Calculations on a single Mo adatom on one layer of pseudomorphic Co on Cu(100) with transition-state theory on PBEsol (remark: not checked against measurements; the adatom is metastable, as it's lower once it enters or rearranges the surface; the added element's arrangement is assumed; the prefactor is assumed, and may be tenfold off) yield an adatom-surface atom exchange rate per path at 25 °C of 8100 s⁻¹, an adatom-surface atom exchange rate per path at 100 °C of 390000 s⁻¹, an adatom-surface atom exchange rate per path at 250 °C of 3.3e+07 s⁻¹ and an adatom-surface atom exchange rate per path at 400 °C of 3.8e+08 s⁻¹.